Calculated properties

Within r²SCAN + a Boltzmann size-effect model, CaAg2Ge2 (space group I4/mmm) ((100) top surface, current in that plane and perpendicular to [010], single crystal with fully diffuse surfaces) (remark: not checked against measurements; its bulk resistivity comes from a calculation that missed its lab check) is found to have a thin-film resistivity at 295 K (5 nm thick) of 16.8 μΩ cm, a thin-film resistivity at 295 K (10 nm thick) of 13.1 μΩ cm and a thin-film resistivity at 295 K (20 nm thick) of 10.9 μΩ cm.
Al-vacancy-assisted migration of Al-site Ga in α-alumina (path: the lowest for long-range travel, charge -3) was studied in r²SCAN (remark: a rival form or path lies close; not checked against measurements), where its migration volume (positive if pressure raises the barrier) equals 5.3 Å³, its slope of the migration barrier with tensile biaxial strain in the (001) plane equals -25 meV/%, its slope of the migration barrier with tensile strain under uniaxial stress along [100] (minimum over orientations) equals -40 meV/% and its slope of the migration barrier with tensile strain under uniaxial stress along [100] (maximum over orientations) equals 42 meV/%.
the reaction Mo((CH3)3CN)2* → Mo(CH3C(CH2)(CH3)N)((CH3)3CN)* + H* on Mo(321) was studied in harmonic transition-state theory on rev-vdW-DF2 (remark: this method missed its lab check on barriers), where its log10 of the forward rate constant in s⁻¹ (200 °C) equals 8.9, its log10 of the forward rate constant in s⁻¹ (300 °C) equals 9.6, its log10 of the forward rate constant in s⁻¹ (400 °C) equals 10.1 and its log10 of the backward rate constant in s⁻¹ (300 °C, per site at unit coverages) equals -0.2.
gaseous AlF3(thf)⁻ (doublet, rearranged, anion of: trifluoro(tetrahydrofuran)aluminium) was studied in ωB97X-D3(BJ), where its zero-point energy equals 3.286 eV.
Within RPBE//rev-vdW-DF2, adsorbed SiClN(CH3)2 on the Si-terminated (011) facet of IrSi (axes chosen so that b < a < c) (remark: the same calculation in rev-vdW-DF2 missed its lab check) is found to have a formation energy (against CH4(g), NH3(g), SiH4(g), HCl(g) and H2(g)) of -0.10 eV.
Sn diffusion by exchange with a vacancy in Ti5Si3 (pentatitanium trisilicide) (space group P63/mcm) (on Ti's site, paired with a vacancy of Ti, rich limits set by the pure elements or spontaneous vacancies, ignoring other compounds) was studied in r²SCAN (remark: this method missed its lab check; an upper bound; diffusion in real samples may be far faster), where its activation energy of diffusion with equilibrium vacancies (Ti-rich) equals 5.14 eV and its activation energy of diffusion with equilibrium vacancies (Si-rich) equals 3.84 eV.
an isolated system of one neutral tin atom and one neutral thallium atom (lowest electronic state found, the interaction energy over the bare nuclei's repulsion) was studied in scalar-relativistic r²SCAN (remark: not checked against measurements), where its screening function (0.4 Å apart) equals 0.0602, its screening function (0.45 Å apart) equals 0.0474, its screening function (0.5 Å apart) equals 0.0382, its screening function (0.6 Å apart) equals 0.0258, its screening function (0.7 Å apart) equals 0.0175 and its screening function (0.8 Å apart) equals 0.0120.
Within LC-ωPBE-D3(BJ)/SMD//B3LYP-D4, the aqueous cleavage of the Si-N bond of SiF3-NHSiH3 (a cluster model of silicon nitride) by water (helped by NH3) (3 further explicit waters, etchant at 1 mol/L, associative path) (remark: this method missed its lab check) is found to have a Gibbs energy of the reactant complex relative to the separated reactants (25 °C) of 25.9 kJ/mol, a Gibbs energy of the first intermediate relative to the separated reactants (adduct, 25 °C) of 5.6 kJ/mol, a Gibbs energy of the second intermediate relative to the separated reactants (adduct, 25 °C) of -42.1 kJ/mol, a Gibbs energy of the third transition state relative to the separated reactants (H transfer, 25 °C) of -11.0 kJ/mol, a Gibbs energy of the third intermediate relative to the separated reactants (adduct, 25 °C) of -17.4 kJ/mol and a Gibbs energy of the fourth intermediate relative to the separated reactants (adduct, 25 °C) of -13.8 kJ/mol.
gaseous AsH2(SMe) (name: (methanethiolato)arsine) was studied in binary-encounter-Bethe (BEB) theory on Hartree-Fock orbitals with an ωB97M-V threshold (remark: not checked against measurements), where its total electron-impact ionization cross section at 10 eV equals 0.219 Å², its total electron-impact ionization cross section at 12 eV equals 1.04 Å², its total electron-impact ionization cross section at 15 eV equals 2.62 Å², its total electron-impact ionization cross section at 20 eV equals 5.36 Å², its total electron-impact ionization cross section at 30 eV equals 8.88 Å² and its total electron-impact ionization cross section at 50 eV equals 11.3 Å².
the gas-phase reaction In(tBu)Cl2 → InHCl2 + Me2C=CH2 was studied in transition-state theory on ωB97M-V//PBE0-D3(BJ) (remark: not checked against measurements), where its log10 of the high-pressure rate constant in s⁻¹ (200 °C) equals -10.7, its log10 of the high-pressure rate constant in s⁻¹ (300 °C) equals -6.6 and its log10 of the high-pressure rate constant in s⁻¹ (400 °C) equals -3.7.
Bis(tert-butylimido)bis(dimethylamido)molybdenum adsorbed on a-TiO2 with a surface OH coverage of 4.1 per nm² (1.46 nm² cell) was studied in transition-state theory on rev-vdW-DF2//r²SCAN+rVV10 (remark: not checked against measurements; one patch of a glass that a learned potential made), where its Arrhenius activation energy of molecular desorption (250 °C) equals 1.22 eV, its log10 of the rate constant of molecular desorption in s⁻¹ (150 °C) equals 9.9 and its log10 of the rate constant of molecular desorption in s⁻¹ (250 °C) equals 12.7.
The reaction O-H* + Ti(NMe2)4 → O-Ti(NMe2)3* + HNMe2 (Ti(NMe2)4 = tetrakis(dimethylamido)titanium) at a full inhibitor layer of acetic acid (bound by AcOH + OH* → C2H3O2* + H2O; 3.4 per nm²) on a-SiO2 with a surface OH coverage of 4.1 per nm² (1.45 nm² cell) was studied in r²SCAN+rVV10 (remark: not checked against measurements; one patch of a glass that a learned potential made; the slab has a lower form), where its reaction energy (from the separated reactants to the adsorbed products) equals -0.62 eV and its reaction energy (from the separated reactants to the separated products) equals -0.48 eV.
Within r²SCAN (VASP), substitutional N on the Si site at the (111) intrinsic stacking fault in Si (silicon) (space group Fd-3m) (charge +1) (remark: not checked against measurements) is found to have a segregation energy (on the site nearest the fault plane, negative if bound) of 0.036 eV and a segregation energy (on the lowest site near the fault, negative if bound) of 0.002 eV.
Within PBEsol, Y-doped layered hexagonal GaN (8.33% of cation sites, layers held flat) (clamped to the wurtzite phase's (0001) plane at +1% biaxial strain, one quasi-random Ga44Y4N48 cell) (remark: not checked against measurements) is found to have an energy relative to the wurtzite film of 436.2 meV per formula unit.
Fe on the In site in cubic indium arsenide (space group F-43m) (neutral, 5 unpaired electrons) was studied in HSE06 (partly with r²SCAN force constants) + T-matrix and Boltzmann transport (remark: the same calculation in r2SCAN missed its lab check; leaves out scattering by the defect's spin or reorientation), where its lattice thermal conductivity at 300 K (1e17 defects/cm³) equals 27.2 W/(m K), its lattice thermal conductivity at 300 K (1e18 defects/cm³) equals 27.2 W/(m K), its lattice thermal conductivity at 300 K (1e19 defects/cm³) equals 26.3 W/(m K), its lattice thermal conductivity at 300 K (1e20 defects/cm³) equals 20.8 W/(m K) and its lattice thermal conductivity at 300 K (1e21 defects/cm³) equals 10.0 W/(m K).
gaseous PCl2⁻ (singlet, anion of: phosphorus dichloride) was studied in ωB97X-D3(BJ), where its Hirshfeld charge on the P atom equals -0.38 e and its Hirshfeld charge on each Cl atom equals -0.31 e.
Within HISS, a regular Ga-O bond near the interface of amorphous Al2O3 on amorphous InGa3Zn2O8 (1.3 Å into the amorphous Al2O3 from interface 1, total charge 0, reaction: among the atoms of Ga-O + H2, a step that breaks H-H and forms O-H and Al-H) (remark: one path at one site in one model; a more direct path may be much lower; a higher saddle may be missing; not checked against measurements) is found to have an energy of the transition state relative to the neutral site alone and H2 in the gas of 2.42 eV.
Within r²SCAN ΔSCF, the O atom (of those within 4 Å) whose 1s level changes most at an O vacancy holding one H (charge -1; with two electrons trapped on metals) in a-Ga-Zn-O (cation ratio Ga:Zn = 2:1) (remark: not checked against measurements; a learned potential made the glass; some sites include a lasting rearrangement of the glass; most sites are probably less stable than at charge +1) is found to have a scatter (1σ) of the core-level O 1s binding-energy shift (over 6 sites) of 0.56 eV.
Within B2GP-PLYP-D3(BJ)//ωB97X-D3(BJ), the gas-phase ion-pair formation e⁻ + SiF2(OMe) → SiF2⁻ + OCH3⁺ (rearranged) + e⁻ (remark: not checked against measurements) is found to have a thermochemical threshold energy at 0 K of 9.82 eV.
Within r²SCAN+rVV10//rev-vdW-DF2, HCN(a) → CH(a) + N(a) on the Ru(0001) surface with a preadsorbed fluorine density of 7.9 atoms/nm² (1.02 nm² cell) (remark: the same calculation in rev-vdW-DF2 missed its lab check on clean surfaces' barriers; the layer rearranges into a higher form than its reference, and a lower one may exist; the barrier may be too low, as DFT didn't follow the whole path) is found to have an activation barrier from the adsorbed reactant of 0.87 eV, a reverse activation barrier from the separately adsorbed products of 2.27 eV and an energy of the transition state less that on the clean surface, both relative to the gas of 1.00 eV.
the aqueous cleavage of the Si-C bond of Si(NH2)3-CH2SiH3 (a cluster model of SiCN) by HF2⁻ (3 further explicit waters, etchant at 1 mol/L, associative path) was studied in ωB97M-V/SMD//B3LYP-D4 (remark: this method missed its lab check; probably overstates the barrier, as another protonated group would leave first), where its gas-phase electronic part of the Gibbs energy barrier at 25 °C equals -18.4 kJ/mol, its continuum solvation part of the Gibbs energy barrier at 25 °C equals 147.4 kJ/mol, its zero-point part of the Gibbs energy barrier at 25 °C equals -9.7 kJ/mol, its thermal enthalpy part of the Gibbs energy barrier at 25 °C equals 0.4 kJ/mol and its entropic (-TΔS) part of the Gibbs energy barrier at 25 °C equals -2.0 kJ/mol.
An O atom (bonded to 2 In and 1 Ga; 2.37 Å from the defect) at interstitial H (charge -1; as a hydroxyl; nearest metals In at 2.6 Å, In at 2.7 Å, Ga at 2.9 Å, Ga at 3.0 Å and Ga at 3.2 Å) in a-In-Ga-O (cation ratio In:Ga = 1:2) was studied in HSE06 on r²SCAN geometries (remark: such values missed their lab check; a learned potential made the glass; metals trap two of the electrons, and in HSE06 such forms are almost never as stable as charge +1; includes a lasting rearrangement of the glass), where its quadrupole coupling C_Q of ¹⁷O equals 6.72 MHz.
An ordered monolayer of the thiol C11H22S (R-SH → RS* + H*, R = undec-10-enyl, H* on a surface anion) on bare (001) surface of the monoclinic polymorph of WO3 was studied in r²SCAN+rVV10 on rev-vdW-DF2 geometries (remark: not checked against measurements; a small difference, which magnifies errors; at one density or more, protons moved, so the layer isn't quite the equation's product), where its reaction energy per added molecule (on going from 1.84 to 3.69 per nm², negative if favourable) equals -1.8 eV.
polar orthorhombic ZrO2 (space group 29) with cation-site Sc at 6.25% and compensating O vacancies on 1.56% of the O sublattice (clamped to the polar phase's (111) plane at -1% biaxial strain, in its own lowest orientation, one quasi-random Zr30Sc2O63 cell) was studied in r²SCAN+rVV10, where its mean Bader charge of Sc equals 2.11 e, its mean Bader charge of Zr equals 2.69 e and its mean Bader charge of O equals -1.35 e.
O-deficient site (V_O) with added F close to the a-Al2O3/a-InGaZnO4 interface (5.1 Å into the amorphous Al2O3 from interface 2) was studied in HISS (remark: one site in one model; includes a wider rearrangement of the stack; a lower structure may be missing; not checked against measurements), where its binding energy (positive if bound) relative to a free F atom (Fermi level at the VBM of amorphous InGaZnO4) equals 1.35 eV, its binding energy (positive if bound) relative to a free F atom (Fermi level at mid-gap of amorphous InGaZnO4) equals 3.13 eV and its binding energy (positive if bound) relative to a free F atom (Fermi level at the CBM of amorphous InGaZnO4) equals 4.90 eV.
Within scalar-relativistic LDA, an isolated pair of neutral B and Hg atoms (lowest electronic state found, head-on collision, by centre-of-mass energy) (remark: not checked against measurements) is found to have a distance of closest approach (at 1 eV) of 1.662 Å, a distance of closest approach (at 3 eV) of 1.537 Å, a distance of closest approach (at 10 eV) of 1.331 Å, a distance of closest approach (at 30 eV) of 1.104 Å, a distance of closest approach (at 100 eV) of 0.853 Å and a distance of closest approach (at 300 eV) of 0.642 Å.
Within r²SCAN+rVV10, Gd_Al at the 180° (21-30) domain wall in wurtzite AlN (an IDB* with a kink every 2½ cells, whose step moves those kinks, charge 0, one defect per 82 Å² of wall) (remark: not checked against measurements) is found to have a size of its energy difference between the two domains of 0.000 eV.
Within HSE06, Nb on Si's site in β-Si3N4 (space group P63/m) (in its lowest form at each charge) (remark: the supercell may bias an open shell's anisotropy; not checked against measurements) is found to have a change in formation energy at a hydrostatic volume change of -1.5% (charge -1, Fermi level at the valence band top) of 284 meV, a change in formation energy at a hydrostatic volume change of +1.5% (charge -1, Fermi level at the valence band top) of -284 meV, a change in formation energy at -2% biaxial strain in the (001) plane (charge -1, Fermi level at the valence band top) of 437 meV, a change in formation energy at +2% biaxial strain in the (001) plane (charge -1, Fermi level at the valence band top) of -494 meV, a change in formation energy at -1% strain under uniaxial stress along [100] in the most favourable orientation (charge -1, Fermi level at the valence band top) of 12 meV and a change in formation energy at +1% strain under uniaxial stress along [100] in the most favourable orientation (charge -1, Fermi level at the valence band top) of -165 meV.
Within DD-r²SCAN, N on Ga's site in wurtzite GaN (space group P63mc) (net spin 1 μB at charge -1 and 2 μB at charge -2) (remark: the spin is unsure; such values missed their lab check) is found to have a vertical photoionization energy (electron release from charge -2) of 1.72 eV and a vertical emission energy if radiative (hole capture at charge -2) of 1.97 eV.
the reaction SiC* → C* + Si* on Si-terminated PtSi(011) (axes b < a < c) was studied in harmonic transition-state theory on rev-vdW-DF2 (remark: this method missed its lab check on barriers), where its log10 of the forward rate constant in s⁻¹ (200 °C) equals 0.8, its log10 of the forward rate constant in s⁻¹ (300 °C) equals 3.0, its log10 of the forward rate constant in s⁻¹ (400 °C) equals 4.5 and its log10 of the backward rate constant in s⁻¹ (300 °C, per site at unit coverages) equals 9.9.
The initial uptake of MoF6 after the inhibitor aniline (100 Pa; a layer with a one-molecule gap in each cell wherever it stays) on adsorbate-free W(110) against non-crystalline Si3N4 with 4.3 NH2 and 4.3 NH per square nanometre (precursor at 10 Pa) was studied in transition-state theory on optB88-vdW//r²SCAN+rVV10 (no better than guessing on published processes) (remark: r2SCAN+rVV10 missed its lab check on sticking probabilities; first steps on ideal surfaces, not a film's selectivity; one patch of a glass that a learned potential made; the limits are for a further step that takes 1 s or no time; the slab has a lower form; this approach missed its lab check on selectivity; uptake on W(110) is rough), where its lower limit of log10 of the uptake rate on W(110) over that on Si3N4 (550 °C) equals 1.4 and its upper limit of log10 of the uptake rate on W(110) over that on Si3N4 (550 °C) equals 2.4.
Within HSE06, an As dangling bond (backed by two Ga and one In) near the interface of Al2O3 on In0.5Ga0.5As(110) (0.6 Å into the In0.5Ga0.5As from interface 1, the upper (110) face of In0.5Ga0.5As against Al2O3) (remark: one site in one model; shallow levels aren't counted; the defect moves or rebonds away from this site; a charge may be bound only by the small cell) is found to have a stable charge with the Fermi level at the VBM of In0.5Ga0.5As of 0.00 e and a stable charge with the Fermi level at the CBM of In0.5Ga0.5As of -1 e.